Calculated properties

| compound | symmetry | system | functional | q_Bader(Ga) averaged over 2 atoms 4.5 Å from the defect center [e] |
|---|---|---|---|---|
| beta-Ga2O3 | C2/m | Al on Ga's site next to Zn on Ga's site, charge -1, on the Ga site with 6 O at 1.94 to 2.07 Å | r²SCAN | 2.00 |